{"formula": "hydroxylated monoclinic HfO2(001), with 7.6 bridging OH per nm²", "case": "Cl atom (in Cl2HHfO; bonded to Hf; one of 2 alike) of the adsorbed product of the step O-HfCl3* + H2O → O-HfCl2(OH)* + HCl (earlier: HfCl4 binds at O-H and loses Cl as HCl), coverage 0.95 per nm²", "xc": "r²SCAN on r²SCAN+rVV10 geometries", "remark": "the product may have lower forms", "net Bader charge of the chlorine atom in the ground state [e]": -0.69, "Bader charge on core-ionised Cl, counting the hole's positive charge [e]": 0.06, "Bader electron gain ΔN of the adsorbate in response to core ionization (overestimates the transferred charge)": 0.19, "full span of initial-state Cl 2p3/2 XPS shifts within the set of like atoms (highest − lowest) [eV]": 0.07}
{"formula": "(101)-oriented alpha-cristobalite SiO₂ with 4.9 Q3 Si-OH surface sites per nm²", "case": "band of the Si-O stretch of OH bonded to Si (one mode per cell) at the reacting site after the step Hf-O-H* + Ti(OMe)4 → Hf-O-Ti(OMe)3* + MeOH (earlier: HfCl4 binds at O-H and loses Cl as HCl, then H2O replaces the grafted group's Cl with OH, releasing HCl (three times)), 1.6 nm² cell", "xc": "PBEsol", "remark": "not checked against measurements; the product may have lower forms", "infrared intensity I⊥ (per cell, field perpendicular to the surface plane) [km/mol]": 42}
{"formula": "amorphous oxide of In and Zn in the atomic ratio 1:3", "case": "In atom (bonded to 5 O at 2.08 to 2.24 Å), defect-free, quenched sample 5", "xc": "HSE06 on r²SCAN geometries", "remark": "such values missed their lab check, which had only other elements; a learned potential made the glass; the sign means little, as η is near 1", "QCC C_Q for In-115 [MHz]": -143}
{"formula": "α-Al₂O₃", "case": "C substituting for O complexed with C substituting for O, charge 0, C1 symmetry", "xc": "PBEsol at r²SCAN's lattice", "d(C–C) at the defect [Å]": 1.435}
{"formula": "As vacancy near the heterointerface of In₀.₅Ga₀.₅As grown pseudomorphically on InP(001)", "case": "3.7 Å into the In0.5Ga0.5As from interface 1, at a site bonded to 2 Ga + 2 In, Fermi level at the VBM of In0.5Ga0.5As, against grey As", "xc": "r2SCAN", "remark": "one site in one model; the defect moves or rebonds away from this site; not converged with the cell's size; not checked against measurements", "formation energy for a defect charge of -3 [eV]": 4.89}
{"formula": "diamond cubic Si", "sg": "Fd-3m", "case": "interstitial N next to interstitial O, net spin 1 μB at charge 0 and 0 μB at charge -1", "xc": "r2SCAN", "remark": "one charge is never the lowest (negative U); such energies were too low in their lab check", "vertical absorption energy for exciting an electron from the defect at charge -1 to the conduction band [eV]": 0.19, "vertical emission energy for radiative capture of a hole by the defect in charge state -1 [eV]": 0.58}
{"formula": "4H-SiC", "sg": "P63mc", "case": "interstitial Ru, 4H polytype, charge +1, spin 1/2, about Cs symmetry", "xc": "r²SCAN on HSE06 geometries", "total spin population on the C atoms [electrons]": 0.18, "total spin population on the Ru atoms [electrons]": 0.51, "total spin population on the Si atoms [electrons]": 0.31}
{"formula": "Ga_Ni in a-Ni₅₀Zr₅₀", "case": "mean over sites", "xc": "r2SCAN", "remark": "not checked against measurements; a learned potential made the glass; only 2 sites gave a value; sites were chosen for an easy hop of the host's atom", "binding energy with an adjacent nickel vacancy, positive when binding is favorable [eV]": 0.10, "activation barrier for a jump into an adjacent vacant Ni site [eV]": 0.46}
{"formula": "zinc-blende GaAs", "sg": "F-43m", "case": "B on Ga's site next to Cu on Ga's site, charge 0, atom: As with 1 B at 2.13 Å, 1 Cu at 2.40 Å and 2 Ga at 2.48 to 2.52 Å, 2.1 Å from the defect", "xc": "r²SCAN ΔSCF", "remark": "such values missed their lab check; the ground state's spin is unsure; one k-point can split like atoms by about 0.3 eV; less sure, as charge may have moved towards the hole", "As 3d core-level binding energy shift from the defect-free crystal [eV]": -0.22, "core-hole screening component of the arsenic 3d XPS chemical shift vs. the defect-free crystal [eV]": -0.25}
{"formula": "Ru", "sg": "Fm-3m", "case": "under a constant hydrostatic pressure of 8 GPa, in tension along [111], other stresses relaxed, stress and strain counted from the hydrostatic state", "xc": "r2SCAN", "remark": "past the first instability in r2SCAN", "deformation enthalpy at 20% elongation [meV per atom]": 654.9, "deformation enthalpy at 22.5% elongation [meV per atom]": 768.8, "deformation enthalpy at 25% elongation [meV per atom]": 879.7}
{"formula": "In segregated at the Σ5 (210)[001] symmetric tilt grain boundary in fcc Rh", "case": "one solute atom per 0.81 nm²", "xc": "RPBE", "remark": "only its sign in r2SCAN was checked against measurements", "ΔW_sep per solute atom (Rice-Wang), solute at the most stable site of either fracture surface, negative for embrittlement [eV]": -0.85}
{"formula": "the aqueous cleavage of the Si-Si bond of Si(SiH3)(OH)2-SiH3 (a cluster model of silicon) by water", "case": "2 further explicit waters, in pure water, direct path with no adduct", "xc": "ωB97M-V/SMD//B3LYP-D4", "remark": "this method missed its lab check", "ΔGRC relative to isolated reactants (T = 25 °C) [kJ/mol]": 10.1, "Gibbs energy at 25 °C of transition state 1 (Si–O formation with Si–Si scission) with respect to the infinitely separated reactants [kJ/mol]": 96.1, "free energy at 25 °C of the bond-cleaved intermediate with a new group on the centre, relative to the isolated reactants [kJ/mol]": 86.3, "TS2 free energy referenced to the free reactants (H-transfer step, T = 25 °C) [kJ/mol]": 90.3, "free energy of the product complex with respect to the isolated reactants at 25 °C [kJ/mol]": -98.4}
{"formula": "adsorbate-free Mo(110)", "case": "band of the C-H stretch of CH3 bonded to Al and Mo (the higher in wavenumber of 2 such; one mode per cell) at the reacting site after the step AlMe3 → AlMe2* + Me*, 1.1 nm² cell", "xc": "r²SCAN+rVV10", "remark": "not checked against measurements; the product may have lower forms", "infrared intensity I⊥ (per cell, field perpendicular to the surface plane) [km/mol]": 3.6}
{"formula": "O_i in low-density a-InGaZnO₄ (ρ = 4.75 g/cm³)", "case": "at a site where it rests at charge 0 as a peroxide ion, with O bonded to Ga at 1.90 Å, In at 2.28 Å, and O bonded to Zn at 2.15 Å, In at 2.25 Å, In at 2.26 Å", "xc": "HISS", "remark": "a learned potential made the glass; not checked against measurements, and a related check on crystals missed; one site in one model; includes a lasting rearrangement of the glass", "transition level ε(0/2-) measured down from the CBM [eV]": 1.59}
{"formula": "β-Si₃N₄(0001) surface with 6.0 OH groups and 6.0 NH groups per nm²", "case": "etch step (*N)2Si(OH)2 + H2O(g) → (*N)Si(OH)3 + *NH (H2O breaking the Si-N back bond; once the site has reacted with 1 H2O; the site also has a dative bond to *NH2), 1.50 nm² cell", "xc": "rev-vdW-DF2//r²SCAN+rVV10", "remark": "not checked against measurements; the surface is metastable, as it has a lower form", "energy of adsorption before reaction (negative = favourable) [eV]": -0.72}
{"formula": "hexagonal La₂O₃", "case": "Bi substituting for La, net spin 1 μB at charge +1 and 0 μB at charge 0", "xc": "DD-r²SCAN + one-dimensional multiphonon theory with HSE06 coupling", "remark": "one charge is never the lowest (negative U); the host also self-traps holes; from an extrapolated curve; such values missed their lab check badly, and real capture can be far faster", "direct nonradiative multiphonon hole capture cross section at T = 300 K, initial charge state 0 [cm²]": 4e-15}